DFT results

* Ag4Au3Zn4 [Imm2, no. 44]: r2SCAN states at the Fermi level 0.24 per eV per atom
* ZrAgAuZn [F-43m]: r2SCAN states at the Fermi level 0.34 per eV per atom